Simulation summary

| Formula | Case | Functional | Remark | a_iso(⁶⁷Zn) [MHz] | Axial component (A∥ − A_iso)/2 of the ⁶⁷Zn hyperfine tensor [MHz] |
|---|---|---|---|---|---|
| ZnO | nearest-neighbor Vac_Zn–Mg_Zn pair, charge 0, spin 1, about C1 symmetry, nucleus: Zn with 4 O at 1.94 to 2.00 Å, 3.97 Å from the atom with the most spin | r2SCAN on HSE06 geometries | the isotropic part lacks core polarization | -10.3 | -1.17 |